At the PBEsol level, InGaAl3O8 in No. 8 (remark: doubtful: the cell and its end members may not have kept one structure) shows an energy of mixing from Ga2Al3O8 and In2Al3O8 in the C2/m structure of 45.50 meV/atom.